Q: What does DFT (r2SCAN) give for FIr$_2$O$_3$ (P-1)?
A: The volumetric mass density is 11.33 g/cm3, the energy relative to competing phases is 67 meV atom⁻¹ and the density of states at the Fermi energy is 0.34 per eV per atom.

Task: estimate the r²SCAN+rVV10 result for BHf$_3$N$_5$ (Pnma).
Answer: formation energy -1.78 eV atom⁻¹

Q: What does DFT (r2SCAN) give for AlCaSn$_5$ (P4/mmm)?
A: The magnetic moment is 0.00 Bohr magnetons per atom.

Q: What does DFT (r2SCAN) give for BaCrS3 (Immm)?
A: The largest atomic magnetic moment is 1.45 μB, the magnetic polarization J is 0.00 T and the energy by which FM order is favored over the best competing order is -145 meV per magnetic atom.

Task: estimate the r²SCAN+DMFT at 600 K with a fixed double counting, paramagnetic result for FeP$_3$Ru$_2$ (Pnma) (double counting: fixed, bands: r2scan, kelvin: 600).
Answer: charge gap of the paramagnetic DMFT solution 0.0 eV, DMFT quasiparticle mass enhancement m*/m$_b$ 1.50, γ per formula unit (DMFT) 16.7 mJ/(mol K²), DMFT long-time local moment along one axis in the paramagnetic state, maximum over sites 0.45 μB and maximum instantaneous local moment along a single axis (DMFT) 1.68 μB

Task: estimate the HSE06+D3 result for Mn2Te2Se (C2/m).
Answer: volumetric mass density 6.35 g/cm3

Task: estimate the DFT (r2SCAN) result for Au$_2$O$_6$RuSc (C2).
Answer: mean atomic volume 13.3 A^3/atom

Task: estimate the DFT (r2SCAN) result for CTi$_3$ (P6$_3$/mmc).
Answer: mean atomic volume 14.3 A^3/atom

Q: What does r²SCAN+rVV10 give for Ag$_3$ScTe$_5$Zr (C2/m)?
A: The mean atomic volume is 26.1 A^3/atom.

Q: What does r²SCAN+U give for F$_6$FeMn (P1)?
A: The largest atomic magnetic moment is 4.07 μB, the magnetic polarization J is 0.46 T and the energy by which FM order is favored over the best competing order is -52 meV per magnetic atom.

Q: What does hybrid DFT (HSE06) give for perovskite potassium magnesium hydride?
A: The theoretical E$_g$ is 3.56 eV.

Q: What does r²SCAN+rVV10 give for the (100) facet of beta-boric oxide?
A: The surface energy γ is 1.07 J/m^2.
In the lab, B2O3 (phase not stated) shows a mean surface energy of 0.096 J/m² (solid).

Q: What does r²SCAN+rVV10 give for HfO$_7$Ta$_2$ (P2$_1$2$_1$2$_1$)?
A: The magnetic moment is 0.00 Bohr magnetons per atom.

Task: estimate the DFT (r2SCAN) result for CuFe$_2$Ge (P4/mmm).
Answer: formation energy -0.01 eV atom⁻¹

Task: estimate the HSE06+D3 result for C$_{28}$H$_{26}$O$_4$N$_8$S$_{14}$ (P-1).
Answer: theoretical E$_g$ 2.00 eV

Task: estimate the DFT (r2SCAN) result for Sc2RhSi2 (C2/m).
Answer: mean atomic volume 17.0 A^3/atom

Task: estimate the r²SCAN+rVV10 result for BiFTe (P3m1).
Answer: mean atomic volume 24.8 A^3/atom

Q: What does DFT (r2SCAN) give for CoIrTi$_4$ (I4$_1$/amd) (remark: the magnetic order is undecided)?
A: The magnetic moment is 0.00 Bohr magnetons per atom.

Q: What does DFT (r2SCAN) give for the (0001) facet of As$_3$LaLi$_6$ (R-3m)?
A: The VBM depth below vacuum is 3.12 eV.

Q: What does DFT (r2SCAN) give for BaLaO$_5$Sb (P2$_1$/c)?
A: The formation energy is -2.71 eV atom⁻¹.

Task: estimate the DFT (r2SCAN) result for Cs$_3$InMgSn$_3$ (P2$_1$/m).
Answer: magnetic moment 0.00 Bohr magnetons per atom

Task: estimate the DFT (r2SCAN) result for PmUSn3 (P-4m2).
Answer: formation energy -0.54 eV atom⁻¹

Q: What does r²SCAN+U give for Cl$_7$Fe$_2$Fr (Pnma)?
A: The mean atomic volume is 29.1 A^3/atom.

Task: estimate the r²SCAN+rVV10 result for YC (yttrium monocarbide) (C2/m) (remark: the magnetic order is undecided).
Answer: largest atomic magnetic moment 0.07 μB, magnetic polarization J 0.06 T and Fermi-level spin polarization magnitude 25 %

Task: estimate the r²SCAN+rVV10 result for AuVSe2 (P21/m).
Answer: magnetic moment 0.00 Bohr magnetons per atom

Q: What does hybrid DFT (HSE06) give for MgV5O12 (P1) (remark: the magnetic order is undecided)?
A: The magnetic moment is 0.17 Bohr magnetons per atom.

Task: estimate the DFT (r2SCAN) result for CsTiTe2 (P-3m1).
Answer: volumetric mass density 5.29 g/cm3, energy relative to competing phases 108 meV atom⁻¹ and cohesive energy per atom 3.48 eV atom⁻¹

Q: What does DFT (r2SCAN) give for Ba$_2$Ge$_2$NiP$_5$ (P-1)?
A: The mean atomic volume is 23.8 A^3/atom.

Q: What does DFT (r2SCAN) give for Tl2Sn2TaO5 (P21/c)?
A: The mean atomic volume is 17.5 A^3/atom.

Q: What does PET-MAD, harmonic, on a structure that the potential relaxed and DFT didn't give for Al$_2$N (P3m1)?
A: The lowest Γ-point optical phonon frequency from a machine-learned potential (negative if imaginary) is 11 cm-1, the highest Γ-point phonon frequency without LO-TO splitting (machine-learning potential) is 859 cm-1, the lowest phonon frequency at cell-doubling wavevectors from a machine-learning potential (negative if imaginary) is -27 cm-1, the frequency of the most unstable phonon mode with a machine-learned interatomic potential (negative, or 0 if all modes are stable) is -27 cm-1 and the maximum phonon frequency (machine-learning potential) is 871 cm-1.

Task: estimate the HSE06+D3 result for VOSe (C2/m).
Answer: largest atomic magnetic moment 1.34 μB and magnetic polarization J 0.26 T

Q: What does r²SCAN+U+rVV10 give for AlWO2Cl4 (C2/m)?
A: The mean atomic volume is 18.7 A^3/atom.